Simulation summary

When Heusler Ru₂TiSn (space group Fm-3m, no. 225) is calculated with r²SCAN+rVV10, the calculated band-gap energy is 0.16 eV.
When the (100) surface of BaFe₂PAs (space group I4mm, no. 107) (7.8 Å film) is calculated with SevenNet-l3i5 (machine-learned potential), the surface energy σ is 0.89 J/m^2.